nickel chloride NiCl2 (P6_3mc), S_{Cl} defect (site 2 of 2), 1 out of 16; hybrid DFT (HSE06) (remark: doubtful: it includes the strain energy of another functional's geometry); substitution energy E_sub: 2.7 eV
NbAu2 intermetallic (P6/mmm), Co_{Nb} defect, 1 out of 9; DFT-PBEsol (remark: doubtful); substitution energy E_sub: 2.1 eV
PtAg3 intermetallic (Pm-3m), Pd_{Pt} defect, 1 out of 8; DFT (r2SCAN); substitution energy E_sub: -0.3 eV
IrSn2 intermetallic (Fm-3m), Pd_{Sn} defect, 1 out of 16; r2SCAN+SOC; substitution energy E_sub: 0.6 eV
niobium selenide NbSe2 (P6_3/mmc), Mn_{Nb} defect (site 2 of 2), 1 out of 12; MACE-MPA-0 (machine-learned potential) (remark: doubtful: it includes the strain energy of another functional's geometry); substitution energy E_sub: 1.5 eV
InLaOSe2 (Aem2), Lu_{La} defect, 1 out of 8; MS0 (remark: doubtful: it includes the strain energy of another functional's geometry); substitution energy E_sub: 0.9 eV
K3Au3As2 (R-3m), Mg substituting for Au, 1 in 12; DFT-PBEsol; substitution energy E_sub: 0.1 eV
radium arsenide RaAs3 (C2/m), Cs_{Ra} defect, 1 out of 8; hybrid DFT (HSE06) (remark: doubtful: it includes the strain energy of another functional's geometry); substitution energy E_sub: 1.7 eV
3R-AgAlO2, Li_{Al} defect, 1 out of 16; hybrid DFT (HSE06) (remark: doubtful: it includes the strain energy of another functional's geometry); substitution energy E_sub: 7.1 eV
silver cadmium tin telluride Ag2CdSnTe4 (I-42m), Se_{Te} defect, 1 out of 16; DFT (r2SCAN); substitution energy E_sub: -0.2 eV
ordered Mg0.5Zn0.5O (Pm), H_{O} defect (site 2 of 6), 1 out of 16; DFT-PBEsol; substitution energy E_sub: 5.6 eV
ZrSSe (P63mc), Bi substituting for S, 1 in 8; PET-OMat-S+D3(BJ) (machine-learned potential); substitution energy E_sub: 3.1 eV